Computed values

a free-standing (0001) film of 7 cation layers cut from α (corundum, R-3c) Al2O3, indexed on a 4.8 × 4.8 × 13.0 Å cell, 2×2 cell, bare, doped with 1 Ga for Al per 78 Å² cell, dopants in the outermost cation layer
functional: r²SCAN on r²SCAN+rVV10 geometries
remark: not checked against measurements
solution energy (taking up β-Ga2O3 and giving off corundum): -0.364 eV per Ga
doping-induced change in the vacuum level difference (dopant-side surface minus opposite surface): -0.02 eV

a free-standing (100) film of 6 cation layers cut from polar orthorhombic (Pca21) ZrO2, polar axis c, 1×2 cell, bare, doped with 2 Ga for Zr and 1 O vacancy per 51 Å² cell, dopants in the second cation layer
functional: r²SCAN+rVV10
remark: not checked against measurements; includes the doped film's leaving its phase
solution energy per Ga from beta-Ga2O3, precipitating monoclinic ZrO2: 0.451 eV per Ga
doping-induced change in the vacuum level difference (dopant-side surface minus opposite surface): -0.01 eV

substrate-free Hf0.5Zr0.5O2 film 6 cation layers thick, cut parallel to the (101) plane of the tetragonal P42/nmc crystal, orientation indexed in a 3.6 × 3.6 × 5.2 Å cell, Hf/Zr plane-by-plane ordering, bare, Ga_Hf (2) with V_O (1) per 45 Å² cell, dopants in the middle of the film
functional: r²SCAN on r²SCAN+rVV10 geometries
remark: not checked against measurements; the doped film is only metastable
solution energy per Ga from beta-Ga2O3, precipitating monoclinic HfO2: 0.852 eV per Ga
abs. change in face-to-face E_vac offset (doped vs. undoped): 0.08 eV